DFT results

Formula & Symmetry & Functional & Result \\
\hline
CaCuP & P63/mmc & LDA & near-Fermi-level density of states (DOS, window half-width ≈ 0.2 eV) 0.151 states/eV per atom \\
Pd2Si (dipalladium silicide) & I4/mmm & GGA-PBEsol & near-Fermi-level density of states (DOS, window half-width ≈ 0.2 eV) 0.329 states/eV per atom; avg. Fermi velocity vF 8.289 10⁵ m/s; isotropic shear modulus μ (Hill approximation) 55.79 GPa; VRH Young's modulus 152.4 GPa; Poisson's ratio from the Hill-averaged bulk and shear moduli 0.365; aggregate compressional wave velocity VP 5.216 km/s \\